DFT results

| Crystal | System | Functional | Remark | Result |
|---|---|---|---|---|
| short-circuited CoSi2/o-Hf0.5Zr0.5O2/CoSi2 heterostructure (polar Pca2_1 phase, Si-terminated electrodes, all layers (001)-oriented) | 8 cation planes thick, ordered alloy, fluorite-type CoSi2 strained to fit the film, abrupt single-domain model, polarization counted from cubic fluorite, with 1/2 O removed and 1/2 N added for each outermost cation at its top interface, polarized away from the top interface | RPBE on r²SCAN+rVV10 geometries | not checked against measurements; the electrode is strained by up to 5.1%; includes any change in the interface's reconstruction | energy change from the stoichiometric interface (relative to O2 and N2 at 0 K, uncorrected) 3.04 eV per O replaced |
| a shorted capacitor of polar (Pca21) Hf0.5Zr0.5O2 (001) between O-ended IrO2(100) electrodes | 8 cation planes thick, ordered alloy, rutile IrO2 strained to fit the film, abrupt single-domain model, polarization counted from cubic fluorite, with 1/2 O removed and 1/2 F added for each outermost cation at its top interface, polarized away from the top interface | RPBE on r²SCAN+rVV10 geometries | not checked against measurements; the reference film became distorted at an interface; includes any change in the interface's reconstruction | energy change from the stoichiometric interface (relative to O2 and F2 at 0 K, uncorrected) -1.23 eV per O replaced |